With r²SCAN+rVV10, we obtain for RaCuP in P6$_3$/mmc, hexagonal a volume of 24.4 Å^3/atom.
Calculations on PdCd in P4/mmm, tetragonal with GGA-PBEsol yield an electrical resistivity at 300 K of 3.2 micro-ohm cm.
Calculations on LaYCd$_2$In$_2$ in P3m1, trigonal with GGA-PBEsol yield a calculated band-gap energy of 0.00 eV.
Calculations on Sn$_2$OF$_2$ in C2/m, monoclinic with HSE yield a calculated band-gap energy of 3.13 eV.